First-principles data

| formula | system | theory | remark | result |
|---|---|---|---|---|
| bare NiSi(010), in the setting Pnma, whose b is the shortest axis | recoil ejection of Si from the surface, kick 25° from the outward normal at a random open azimuth to the Si atom, which has 4 Si-Ni and 1 Si-Si bonds to the surface and lies 0.01 Å below the highest atom, 1.13 nm² cell at 0 K, one trajectory after a recoil of 9.137 eV | r2SCAN molecular dynamics | - | vertical rise Δz of Si at 8.03 fs 0.57 Å; vertical rise Δz of Si at 15.21 fs 1.06 Å; vertical rise Δz of Si at 22.84 fs 1.54 Å; vertical rise Δz of Si at 31.05 fs 2.00 Å; vertical rise Δz of Si at 41.58 fs 2.51 Å; vertical rise Δz of Si at 54.81 fs 3.03 Å |
| amorphous SiO2 grafted with 4.1 Si-CH3 per nm² | recoil ejection of Si from the surface, Si sitting 5.60 Å below the top atom, 4-fold coordinated to substrate O, one run after a 28.22 eV kick straight out along the normal, lateral cell area 1.45 nm², 0 K | r2SCAN molecular dynamics | a learned potential made the glass | vertical rise Δz of Si at 38.49 fs 3.58 Å; vertical rise Δz of Si at 47.49 fs 4.05 Å; vertical rise Δz of Si at 57.99 fs 4.51 Å; vertical rise Δz of Si at 71.49 fs 5.02 Å; vertical rise Δz of Si at 86.49 fs 5.53 Å; vertical rise Δz of Si at 101.49 fs 6.01 Å |